DFT-r2SCAN run on VTiSiGe3 [C2] finished: average volume per atom = 14.6 Å³/atom
AK13 run on Cs5H4F [C2/m] finished: theoretical band gap Eg = 5.85 eV
DFT-r2SCAN run on BaCu2S2 [I41/amd] (remark: without LO-TO splitting) finished: highest-frequency Γ mode without LO–TO splitting = 394 cm⁻¹
DFT-PBEsol run on rhombohedral ordered Mg0.4Zn0.6O [R3m] finished: directional harmonic mean hole mass ⟨1/mh*⟩⁻¹ = 0.799 m₀, isotropic shear modulus μ (Hill approximation) = 41.96 GPa, Young's modulus (Voigt–Reuss–Hill average) = 114.0 GPa, elastic stiffness coefficient c11 = 212.9 GPa, elastic stiffness coefficient c12 = 105.8 GPa
BLYP run on orthorhombic FeGa2 [Pmmm] finished: D(E) averaged from about 0.4 eV below to about 0.4 eV above EF = 0.655 states/eV per atom, maximum local spin moment = 1.374 μB
DFT-PBEsol run on tetragonal ordered SrS0.2Se0.8 [I4/mmm], at p = 2 GPa finished: wavenumber of the lowest-lying optical phonon at the Brillouin zone centre (negative if imaginary) = 42.03 cm⁻¹, ⟨ε∞⟩ = 5.396, isotropically averaged refractive index n(λ → ∞) = 2.323, birefringence n∥ − n⊥ relative to the optic axis = -0.002
TPSS run on orthorhombic RuPdAlGa [Pmmm] finished: formation energy = -0.70 eV per atom
SevenNet-l3i5 (machine-learned potential) run on tetragonal KCsO [P4/nmm] finished: average volume per atom = 29.3 Å³/atom